Computed values

According to r²SCAN, rhombohedral NbTaNa2O6 in R3, #146 (-1% biaxial strain in the (0001) plane) has a volume of 11.7 Å³ per atom.

According to PW91, trigonal Zn3S2Se in P3m1, #156 has a volume of 21.1 Å³ per atom.

At the PBEsol level, rhombohedral AlGa2In2As5 in R3m, #160 shows a volume of 24.9 Å³ per atom.

According to rigid-ion Morse (force field), Mg2SnGeO6 in R3 (at 4 GPa) has a volume of 10.4 Å³ per atom.